According to r2SCAN, B2N4Sr3 [#221] has a strongest IR peak position of 1724 cm-1, an I_IR of the strongest band of 3703 km/mol, a ΣI_IR of 7148 km/mol and a wavenumber of the highest-lying longitudinal polar phonon of 1764 cm-1. At the r²SCAN+rVV10 and r²SCAN level, gallium monosulfide [#187] shows a strongest IR peak position of 295 cm-1, an I_IR of the strongest band of 427 km/mol, a ΣI_IR of 496 km/mol and a wavenumber of the highest-lying longitudinal polar phonon of 359 cm-1. According to r2SCAN, Na4WO5 [P-1] has a strongest IR peak position of 562 cm-1, an I_IR of the strongest band of 954 km/mol, a ΣI_IR of 5672 km/mol and a wavenumber of the highest-lying longitudinal polar phonon of 796 cm-1. According to r²SCAN+U+rVV10 and HSE06, F12FeSb2 [#2] has a strongest IR peak position of 583 cm-1, an I_IR of the strongest band of 416 km/mol, a ΣI_IR of 2938 km/mol and a wavenumber of the highest-lying longitudinal polar phonon of 723 cm-1.